Calculated properties

[rev-vdW-DF2//r²SCAN+rVV10] bare TiN(100) surface, reaction [CH3O3S]* + MoO2Cl2 → Cl* + [CH3O3S]MoO2Cl* at a full inhibitor layer of methanesulfonic acid (bound by MeSO3H → CH3SO3* + ½ H2; 5.6 per nm²), surface cell area 1.78 nm² (remark: not checked against measurements; from a constrained structure, not a true saddle; its electronic state is in doubt): E_a from the adsorbed state = 4.64 eV
[r²SCAN+rVV10] amorphous HfO2 with 6.7×10¹⁴ OH/cm², (cyclopentadienyl)trimethoxohafnium adsorbed on a full inhibitor layer of acetylacetone (enol) (bound by Hacac + OH* → C5H7O2* + H2O; 3.3 per nm²), surface cell area 1.19 nm² (remark: one patch of a glass that a learned potential made): closest approach of the molecule's O to any inhibitor H atom = 2.41 Å, height of the precursor Hf atom above the topmost heavy atom of the undisturbed layer = 1.9 Å, total Bader charge of the adsorbed molecule = 0.00 e